Simulation summary

formula & space group & case & functional & remark & result \\
\hline
theta-aluminium oxide(0 0 1) slab & - & d$_{slab}$ = 5.5 Å & GGA-PBE & - & mean NN distance 1.769 Å; separation of the film's two opposite outermost atomic planes 4.301 Å; shortest nearest-neighbor distance 1.733 Å \\
In$_{3}$PAsSb(1 0 0) slab & Imm2, no. 44 & d$_{slab}$ = 4.4 Å & r²SCAN & - & mean NN distance 2.578 Å; separation of the film's two opposite outermost atomic planes 4.367 Å; shortest nearest-neighbor distance 2.481 Å \\
TiSiO$_{4}$ (titanium orthosilicate) & Cmmm, no. 65 & (1 0 0) facet, d$_{slab}$ = 6.3 Å & GGA-PBE & - & mean NN distance 1.769 Å; separation of the film's two opposite outermost atomic planes 5.943 Å; shortest nearest-neighbor distance 1.666 Å \\
Hg3In & Pmmn & (100) surface, 8.5 Å film & GGA-PBE & - & mean NN distance 3.310 Å; separation of the film's two opposite outermost atomic planes 6.376 Å; shortest nearest-neighbor distance 3.276 Å \\
CoPd$_{2}$Ni$_{2}$(1 1 0) slab & I4mm, no. 107 & d$_{slab}$ = 7.4 Å & GGA-PBEsol & - & mean NN distance 2.445 Å; separation of the film's two opposite outermost atomic planes 5.753 Å; shortest nearest-neighbor distance 2.310 Å \\
O'3-sodium nickelate(1 0 0) slab & - & d$_{slab}$ = 7.5 Å & r²SCAN & doubtful: the cell's symmetry or starting geometry may have kept it from a lower structure & mean NN distance 1.940 Å; separation of the film's two opposite outermost atomic planes 7.290 Å; shortest nearest-neighbor distance 1.819 Å \\
Sc$_{5}$AlN$_{6}$(1 0 0) slab & C2/m, no. 12 & d$_{slab}$ = 14.2 Å & GGA-PBE & - & mean NN distance 2.135 Å; separation of the film's two opposite outermost atomic planes 12.34 Å; shortest nearest-neighbor distance 1.978 Å \\
fluorite-type CoSi2 & Fm-3m & (111) surface, 12.4 Å film & GGA-PBE & - & mean NN distance 2.307 Å; separation of the film's two opposite outermost atomic planes 10.58 Å; shortest nearest-neighbor distance 2.291 Å \\
AlZr(11$\bar{2}$0) slab & P$\bar{6}$m2, no. 187 & d$_{slab}$ = 7.7 Å & GGA-PBE & - & mean NN distance 2.856 Å; separation of the film's two opposite outermost atomic planes 6.016 Å; shortest nearest-neighbor distance 2.715 Å \\
InGaS3 & Cm & (010) surface, 7.7 Å film & GGA-PBE & - & mean NN distance 2.301 Å; separation of the film's two opposite outermost atomic planes 7.550 Å; shortest nearest-neighbor distance 2.206 Å \\
LaPt$_{2}$GeSi(1 0 0) slab & P4/nmm, no. 129 & d$_{slab}$ = 4.4 Å & GGA-PBE & - & mean NN distance 2.553 Å; separation of the film's two opposite outermost atomic planes 2.834 Å; shortest nearest-neighbor distance 2.446 Å \\
Cd$_{2}$ZnS$_{2}$Se(0 1 0) slab & Imm2, no. 44 & d$_{slab}$ = 18.2 Å & GGA-PBEsol & - & mean NN distance 2.397 Å; separation of the film's two opposite outermost atomic planes 16.33 Å; shortest nearest-neighbor distance 2.293 Å \\
KNi$_{2}$Se$_{2}$(1 0 1) slab & I4/mmm, no. 139 & d$_{slab}$ = 11.1 Å & r²SCAN & - & mean NN distance 2.493 Å; separation of the film's two opposite outermost atomic planes 10.38 Å; shortest nearest-neighbor distance 2.236 Å \\
MnP-type nickel monosilicide(0 0 1) slab & - & d$_{slab}$ = 5.5 Å & GGA-PBEsol & - & mean NN distance 2.229 Å; separation of the film's two opposite outermost atomic planes 3.932 Å; shortest nearest-neighbor distance 2.206 Å \\
CaMg$_{2}$Bi$_{2}$(11$\bar{2}$0) slab & P$\bar{3}$m1, no. 164 & d$_{slab}$ = 4.8 Å & GGA-PBE & - & mean NN distance 2.968 Å; separation of the film's two opposite outermost atomic planes 2.917 Å; shortest nearest-neighbor distance 2.907 Å \\
Ta3Te2S4 & - & sheet & GGA-PBEsol & - & mean NN distance 2.517 Å; out-of-plane distance between the outermost atoms 3.883 Å; a 5.905 Å; b 10.24 Å; mean S–neighbor distance (3 nearest neighbors) 2.453 Å; mean Te–neighbor distance (3 nearest neighbors) 2.791 Å \\